an extra Tl atom in hydrogenated amorphous silicon carbonitride (SiCN:H) with 39% H (charge 0, mean over cells' lowest sites) was studied in r2SCAN (remark: not checked against measurements; the glass is a bond-switching model), where its solution energy referenced to bulk Tl equals 1.44 eV and its solution energy relative to a free Tl atom equals -0.64 eV.

Within r2SCAN, Co in an interstitial position in zirconium diboride [#191] (remark: not checked against measurements; may not be converged with the cell's size; it pushes an atom of B off its site) is found to have a solution energy of Co relative to bulk Co of 6.27 eV.

Au on Mo's site in Mo2N [I41/amd] (rich limits set by the pure elements or spontaneous vacancies, ignoring other compounds) was studied in r2SCAN (remark: not checked against measurements; the host's order may not be its lowest; the perfect host can distort, which makes this less sure; may not be converged with the cell's size), where its dissolution energy of Au from bulk Au (Mo-rich) equals 1.33 eV and its dissolution energy of Au from bulk Au (N-rich) equals 1.31 eV.

an excess Co atom dissolved in fluorosilicate glass (SiOF) at 7% F (q = +1, E_F = E_g/2 above the VBM, average of the lowest-energy sites of all cells) was studied in r2SCAN+rVV10 on r2SCAN geometries (remark: not checked against measurements; the glass is a bond-switching model), where its solution energy referenced to bulk Co equals 2.56 eV and its solution energy relative to a free Co atom equals -2.33 eV.